{"formula": "trigonal NiFeTe", "sg": "P-3m1", "case": "ultrathin sheet, 1L", "xc": "r2SCAN+rVV10", "remark": "doubtful", "vacuum work function [eV]": 4.20}
{"formula": "trigonal Bi2CeLi3 (10-10) surface", "sg": "P-3m1", "case": "slab thickness = 12.1 Å", "xc": "PBEsol", "vacuum work function [eV]": 3.51}
{"formula": "rhombohedral Zn2Pt3Ti2 (0001) surface", "sg": "R-3m", "case": "slab thickness = 13.2 Å", "xc": "r²SCAN", "vacuum work function [eV]": 4.49}
{"formula": "TiNb4C4", "sg": "I4/m", "case": "(001) surface, 4.4 Å film", "xc": "vdW-DF3-opt1", "vacuum work function [eV]": 3.67}
{"formula": "MoTe2", "case": "Al substituting for Mo in a sheet, 25% Al", "xc": "PBEsol", "remark": "doubtful", "vacuum work function [eV]": 4.70}
{"formula": "tetragonal Nb3TiC2N2 (100) surface", "sg": "I4/mmm", "case": "slab thickness = 6.6 Å", "xc": "optB88-vdW", "vacuum work function [eV]": 3.32}
{"formula": "trigonal Al3Ru6NbTi2 (10-10) surface", "sg": "P-3m1", "case": "slab thickness = 3.7 Å", "xc": "r²SCAN", "vacuum work function [eV]": 4.26}
{"formula": "trigonal Al2CuRu3 (10-10) surface", "sg": "P-3m1", "case": "slab thickness = 7.3 Å", "xc": "r2SCAN+D3(BJ)-ATM", "vacuum work function [eV]": 4.75}
{"formula": "tetragonal BiMgCa (100) surface", "sg": "I4/mmm", "case": "slab thickness = 6.8 Å", "xc": "LDA", "vacuum work function [eV]": 3.29}
{"formula": "rhombohedral chrome carbide (0001) surface", "sg": "R-3c", "case": "slab thickness = 4.5 Å", "xc": "PBEsol", "vacuum work function [eV]": 5.62}
{"formula": "HfTa2Mn3", "case": "(110) film, about 9 Å thick, with Co for the outermost Mn", "xc": "HSE06", "vacuum work function [eV]": 4.54}
{"formula": "Mg3Ag2Ga9", "sg": "C2/m", "case": "(010) surface, 9.6 Å film", "xc": "HSE12", "vacuum work function [eV]": 4.34}
{"formula": "Mn3Ga2Al", "sg": "Cmmm", "case": "(100) surface, 7.6 Å film", "xc": "r²SCAN", "vacuum work function [eV]": 4.49}
{"formula": "BaPt4Al4", "sg": "I4/m", "case": "(100) surface, 8.7 Å film", "xc": "HSE06", "vacuum work function [eV]": 4.24}
{"formula": "orthorhombic cobalt sulfarsenide (010) surface", "sg": "Pmn2_1", "case": "slab thickness = 18.1 Å", "xc": "r2SCAN+SOC", "vacuum work function [eV]": 4.65}
{"formula": "tetragonal Nb2TiZr2N5 (110) surface", "sg": "I4mm", "case": "slab thickness = 8.8 Å", "xc": "HSE12s", "vacuum work function [eV]": 2.54}
{"formula": "orthorhombic FeLaSi2 (100) surface", "sg": "Cmcm", "case": "slab thickness = 4.1 Å", "xc": "BEEF-vdW", "vacuum work function [eV]": 3.51}
{"formula": "trigonal CuCo2Ti3 (11-20) surface", "sg": "P-3m1", "case": "slab thickness = 8.4 Å", "xc": "PBEsol", "vacuum work function [eV]": 4.04}
{"formula": "tetragonal ZnSr2Ba (110) surface", "sg": "P4/mmm", "case": "slab thickness = 8.4 Å", "xc": "PBEsol", "vacuum work function [eV]": 2.55}
{"formula": "rhombohedral Sc3La2 (11-20) surface", "sg": "R-3m", "case": "slab thickness = 5.1 Å", "xc": "HSEsol", "vacuum work function [eV]": 2.95}
{"formula": "monoclinic Zn9Mg2Ca (100) surface", "sg": "C2/m", "case": "slab thickness = 8.5 Å", "xc": "HSEsol", "vacuum work function [eV]": 4.22}
{"formula": "full-Heusler Ru2TiSi (110) surface", "case": "slab thickness = 10.5 Å", "xc": "r²SCAN", "vacuum work function [eV]": 4.33}
{"formula": "tetragonal Zn2AuMg (100) surface", "sg": "I4/mmm", "case": "slab thickness = 6.0 Å", "xc": "PBEsol", "vacuum work function [eV]": 4.21}
{"formula": "monoclinic AlZnMg3 (110) surface", "sg": "C2/m", "case": "slab thickness = 12.5 Å", "xc": "PBEsol", "vacuum work function [eV]": 3.77}